Simulation summary

r²SCAN+rVV10 run on methanol adsorbed on clean IrO2(110), coverage 0.83 per nm², intact (remark: the thin slab distorts) finished: shortest bond from adsorbate O to surface Ir = 2.08 Å, r_min(H···O), hydrogen bond O–H···O with adsorbate as H donor = 1.57 Å, maximum change in O–H bond length upon adsorption = 0.075 Å, maximum change in C–O bond length upon adsorption = 0.019 Å, maximum change in C–H bond length upon adsorption = -0.007 Å
rev-vdW-DF2 run on cyclo[CCHCHCH(O)CHCH] adsorbed on Ir(100) finished: shortest O–Ir bond length between adsorbate and surface = 2.11 Å, shortest C–Ir bond length between adsorbate and surface = 2.05 Å, O–C bond length in the adsorbate = 1.47 Å, longest carbon-carbon bond length in the adsorbate = 1.52 Å